Compound	Symmetry	Case	Theory	Remark	Surface energy per unit area [J/m2]	lab value
In6P3SbAs2	P31m	(10-10) surface, 6.4 Å film	GGA-PBEsol	-	0.55	-
In2GaSb3	Imm2	(100) surface, 6.8 Å slab	r²SCAN	-	0.49	-
LiMg2Ag	Fm-3m	(110) surface, 11.8 Å slab	GGA-PBEsol	doubtful: it includes the strain energy of another functional's geometry	0.97	-
KAgTe	P4/nmm	(100) surface, 7.1 Å slab	PBE+D3(BJ)	doubtful: it includes the strain energy of another functional's geometry	0.47	-
Mg2Si	Fm-3m	(110) surface, 6.7 Å slab	GGA-PBE	doubtful: it includes the strain energy of another functional's geometry	0.87	-
LuThAl6	P-6m2	(11-20) surface, 6.3 Å film	r²SCAN	-	1.44	-
In2AlPSb2	P3m1	(11-20) surface, 8.7 Å slab	GGA-PBEsol	-	0.35	-
ordered In0.5Ga0.5Sb	P3m1	(11-20) surface, 9.1 Å slab	PBEsol+D3	doubtful: it includes the strain energy of another functional's geometry	0.54	-
ordered Hf0.5Zr0.5O2	I4_1/a	(110) surface, 5.4 Å slab	GGA-PBE	-	1.56	-
argutite (GeO2)	-	(100) surface, 8.8 Å slab	rigid-ion Morse (force field)	-	2.10	-
CdO	Fm-3m	(001) surface, 14.1 Å film	WC	-	0.67	CdO (Fm-3m): mean surface energy 0.5 J/m² (rough surface enthalpy from heat of dissolution of powder, heat of solution calorimetry)
TiMoN	I4_1md	(110) surface, 4.4 Å slab	r2SCAN+D3(BJ)	-	3.34	-
L12 AuCu3	Pm-3m	(111) surface, 6.5 Å film	LDA	doubtful: the k-mesh, or the interpolation on it, may be too coarse	1.97	-
HfN	P6_3/mmc	(10-10) surface, 5.4 Å slab	GGA-PBEsol	-	2.34	-
ordered Ga0.5Al0.5N	R3m	(11-20) surface, 4.7 Å slab	WC	doubtful: it includes the strain energy of another functional's geometry	2.28	-
MgAg2	Immm	(001) surface, 4.4 Å slab	EAM (force field)	-	1.12	-
Ru2Al3	I4/mmm	(001) surface, 7.1 Å slab	GGA-PBE	doubtful: it includes the strain energy of another functional's geometry	1.36	-
HfMoN2	P-6m2	(11-20) surface, 7.2 Å film	GGA-PBEsol	-	1.39	-
fcc Al	-	(111) surface, 11.7 Å slab	LDA	doubtful: it includes the strain energy of another functional's geometry	0.99	Al (Fm-3m): mean surface energy 0.98 J/m² (crystal-vapor)
Ba3Al2Si2	Immm	(010) surface, 5.1 Å film	GGA-PBE	-	0.58	-
TiNbO4	I-4m2	(100) surface, 5.9 Å film	PET-OMat-S (machine-learned potential)	-	0.60	-
MgBC	P-6m2	(11-20) surface, 7.1 Å slab	PW91	doubtful: it includes the strain energy of another functional's geometry	1.46	-
Ba-122 (BaFe2As2)	-	(100) surface, 7.8 Å slab	GGA-PBEsol	-	1.17	-
SnGe4C	P3m1	(11-20) surface, 3.9 Å slab	optB88-vdW	doubtful: it includes the strain energy of another functional's geometry	0.42	-
BaAl2P2	P63/mmc	(11-20) surface, 6.0 Å film	GGA-PBE	-	0.70	-
NbCd3	Pm-3m	(111) surface, 4.9 Å slab	GGA-PBEsol	-	1.26	-
VTiCN	R3m	(11-20) surface, 8.8 Å film	LDA	doubtful: it includes the strain energy of another functional's geometry	3.26	-
h-MgO	P63/mmc	(10-10) surface, 15.1 Å film	RPBE	doubtful: it includes the strain energy of another functional's geometry	0.94	MgO (Fm-3m): mean surface energy 1 J/m² (298 K, in vacuum or inert gas)
ordered CuIn0.5Al1.5	Fmm2	(110) surface, 4.3 Å slab	GGA-PBE	doubtful: it includes the strain energy of another functional's geometry	1.01	-
C49 HfSi2	Cmcm	(100) surface, 9.1 Å film	rev-vdW-DF2	doubtful: it includes the strain energy of another functional's geometry	2.17	-
AgCu2Sn	Cmcm	(001) surface, 8.8 Å slab	r²SCAN	-	0.84	-
MnNiAs	F-43m	(110) surface, 8.0 Å film	GGA-PBE	-	1.28	-